Calculated properties

Compound  Space group  System  Theory  Result
TiAuAl$_{2}$  P4/mmm, No. 123  neutral Ti vacancy (V$_\text{Ti}$), supercell size: 32 atoms, reference: pure elements  SevenNet-l3i5 (machine-learned potential)  ΔE$_{f}$ 1.4 eV
CdSiSb$_{2}$  I$\bar{4}$2d, No. 122  (110) slab, 6.7 Å thick layer  HSE06 hybrid DFT  calculated electronic band gap 0.5 eV